| crystal | system | theory | remark | quadrupole interaction constant eQV_zz/h for zirconium-91 [MHz] |
|---|---|---|---|---|
| baddeleyite (ZrO₂) | fluorine at the oxygen position paired with titanium at the zirconium position, charge 0, spin 1/2, on the O site with 3 Zr at a mean 2.09 Å, about C1 symmetry, nucleus: Zr with 7 O at 2.07 to 2.26 Å, 3.41 Å from the atom with the most spin | r2SCAN on HSE06 geometries | not checked against measurements | -20.4 |